Computed values

formula  symmetry  case  functional  remark  formation energy [eV]
hexagonal Nb$_4$AlGeC$_2$  P$\bar{6}$m2  neutral interstitial argon atom ($\mathrm{Ar_{i}}$), 32-atom supercell, elemental reference states  BEEF-vdW  doubtful: it includes the strain energy of another functional's geometry  7.88
orthorhombic Mg$_3$CdSn$_2$O$_8$  Imm2  neutral antisite cadmium on the magnesium sublattice ($\mathrm{Cd_{Mg}}$) (6-fold site), 28-atom supercell, elemental reference states  MACE-MPA-0 (machine-learned potential)  -  3.76
Mg3S2Se  Cc  neutral S vacancy (site 2 of 2), 48-atom cell, from the pure elements  r2SCAN+rVV10  -  4.88
SnTeS$_4$  -  neutral tin-site vacancy ($\mathrm{V_{Sn}}$) in a sheet, 36-atom supercell, elemental reference states  DFT-HSE06  doubtful: it includes the strain energy of another functional's geometry  4.10
hexagonal KZnSb  P$\bar{6}$m2  neutral zinc-site vacancy ($\mathrm{V_{Zn}}$), 24-atom supercell, elemental reference states  GAM  doubtful  0.88
hexagonal Zr$_3$Rh$_2$AuAl$_3$  P$\bar{6}$2m  neutral antisite gold on the zirconium sublattice ($\mathrm{Au_{Zr}}$), 27-atom supercell, elemental reference states  DFT-PBEsol  -  1.58
trigonal In$_4$Ga$_2$Se$_5$S  P3m1  neutral antisite gallium on the indium sublattice ($\mathrm{Ga_{In}}$) (site 1 of 4), 36-atom supercell, elemental reference states  SCAN+rVV10  doubtful: it includes the strain energy of another functional's geometry  0.02
tetragonal PtAgCu$_3$  I4mm  neutral platinum-site vacancy ($\mathrm{V_{Pt}}$), 45-atom supercell, elemental reference states  PET-OMAD-S (machine-learned potential)  -  1.47
Zr2Ti6Si7Ge  Cm  neutral Zr-on-Ti antisite (site 5 of 5), 32-atom cell, from the pure elements  MACE-MPA-0 (machine-learned potential)  -  -0.41
TaPd6Al  P4/mmm  neutral Ta vacancy, 32-atom cell, from the pure elements  SOGGA11  -  2.95
B6P5As  Cm  neutral P vacancy (site 1 of 5), 24-atom cell, from the pure elements  MACE-MPA-0 (machine-learned potential)  doubtful: the cell, or its vacuum, may be too small for this result  3.84
orthorhombic In$_5$N$_2$PAs$_2$  Imm2  neutral indium-site vacancy ($\mathrm{V_{In}}$) (next to 3 N), 30-atom supercell, elemental reference states  MACE-MPA-0 (machine-learned potential)  -  2.62
tetragonal Pd$_8$Zn$_2$Se  P4/mmm  neutral antisite palladium on the selenium sublattice ($\mathrm{Pd_{Se}}$), 44-atom supercell, elemental reference states  PET-MAD-S 1.6 (machine-learned potential)  -  2.26
orthorhombic Mg$_3$CdF$_8$  Cmmm  neutral magnesium-site vacancy ($\mathrm{V_{Mg}}$) (site 1 of 2), 24-atom supercell, elemental reference states  DFT-PBEsol  -  12.30
tetragonal CeNiB$_4$  I4/mmm  neutral boron-site vacancy ($\mathrm{V_{B}}$) (4-fold site), 24-atom supercell, elemental reference states  DFT-r2SCAN  -  2.88
CaZnSn  F-43m  neutral Ca-on-Sn antisite, 24-atom cell, from the pure elements  DFT (LDA)  doubtful: it includes the strain energy of another functional's geometry  2.17